{"formula": "4H-SiC", "sg": "P63mc", "case": "Mg-B pair (Mg(Si)–B(Si)), 4H polytype, charge +1, spin 1, on the quasi-cubic site of Si and the quasi-cubic site of Si, about C1 symmetry, nucleus: C with 3 Si at 1.86 to 1.87 Å and 1 Mg at 2.19 Å, 3.37 Å from the atom with the most spin", "xc": "r2SCAN on HSE06 geometries", "remark": "in a test radical the isotropic part was over 25% off the all-electron value", "isotropic ¹³C hyperfine coupling a [MHz]": 32.4, "axial ¹³C hyperfine coupling b (A∥ = a + 2b) [MHz]": 18.6}
{"formula": "cubic diamond (C)", "case": "substitutional Pd atom, charge +1, spin 1/2, about C3v symmetry, nucleus: C with 4 C at 1.49 to 1.56 Å and 1 Pd at 2.51 Å, 1.49 Å from the atom with the most spin, mean of 3 alike", "xc": "hybrid DFT (HSE06)", "isotropic ¹³C hyperfine coupling a [MHz]": -20.5, "axial ¹³C hyperfine coupling b (A∥ = a + 2b) [MHz]": 1.00, "net spin on the atom (in its Voronoi cell) [electrons]": -0.001, "net s spin on the atom (in its PAW sphere) [electrons]": -0.003, "net p spin on the atom (in its PAW sphere) [electrons]": -0.012}